DFT results

## K$_{3}$Pa$_{2}$PuSe$_{6}$ (space group C2/m, no. 12)
r2SCAN+rVV10 results
maximum local spin magnetic moment μ$_{spin}$ within a sphere: 5.16 μB

## CsK$_{2}$MnCl$_{5}$ (space group I4/mcm, no. 140)
r2SCAN+U+rVV10 results
maximum local spin magnetic moment μ$_{spin}$ within a sphere: 4.30 μB

## GdAg2Si2 (space group I4/mmm)
r²SCAN results
maximum local spin magnetic moment μ$_{spin}$ within a sphere: 7.10 μB

## Ce2Ni2Zn (space group Immm)
r²SCAN results
maximum local spin magnetic moment μ$_{spin}$ within a sphere: 0.63 μB

## CrAs (space group P6$_{3}$/mmc, no. 194)
r²SCAN results
maximum local spin magnetic moment μ$_{spin}$ within a sphere: 2.83 μB
average spin splitting in the highest 1 eV of occupied states: 0.318 eV
mean spin-splitting energy over the first 1 eV of the unoccupied bands: 0.23 eV
maximum current spin polarization: 0.0 %
E(best non-AM order) − E(best AM order): 12 meV per magnetic atom
lab value: CrAs (phase not stated): ordered moment 1.7 μB (for Cr, helimagnetic, ambient pressure, neutron diffraction)

## VO (space group Pmmn, no. 59)
r2SCAN+U results
maximum local spin magnetic moment μ$_{spin}$ within a sphere: 2.17 μB

## monoclinic Cr$_{3}$S$_{4}$
r²SCAN results
maximum local spin magnetic moment μ$_{spin}$ within a sphere: 3.19 μB
lab value: ordered moment 2.3 μB (monoclinic, for Cr, neutron diffraction)

## Li$_{6}$U$_{2}$ZrN$_{6}$ (space group P-31m, no. 162)
r²SCAN results
maximum local spin magnetic moment μ$_{spin}$ within a sphere: 1.52 μB

## Hf$_{4}$Co$_{2}$Bi$_{5}$ (space group P2/m, no. 10)
r2SCAN+rVV10 results
maximum local spin magnetic moment μ$_{spin}$ within a sphere: 0.64 μB

## CoGa$_{2}$GeO$_{6}$ (space group C2/c, no. 15)
r2SCAN+U results
maximum local spin magnetic moment μ$_{spin}$ within a sphere: 2.59 μB

## Fe$_{2}$VSe$_{3}$ (space group P2$_{1}$/m, no. 11)
r2SCAN+rVV10 results
maximum local spin magnetic moment μ$_{spin}$ within a sphere: 3.05 μB

## V$_{6}$MnGa$_{5}$ (space group Cmmm, no. 65)
r²SCAN results
maximum local spin magnetic moment μ$_{spin}$ within a sphere: 3.22 μB

## SrRu(BO3)2 (space group R-3)
r²SCAN results
maximum local spin magnetic moment μ$_{spin}$ within a sphere: 1.15 μB

## BaSrCuO$_{3}$ (space group C2/m, no. 12)
r2SCAN+U results
maximum local spin magnetic moment μ$_{spin}$ within a sphere: 0.52 μB

## Rb$_{3}$Pb$_{2}$NpS$_{6}$ (space group C2/m, no. 12)
r2SCAN+rVV10 results
maximum local spin magnetic moment μ$_{spin}$ within a sphere: 2.42 μB

## V$_{12}$CuAl$_{3}$ (space group Pmmm, no. 47)
r²SCAN results
maximum local spin magnetic moment μ$_{spin}$ within a sphere: 1.04 μB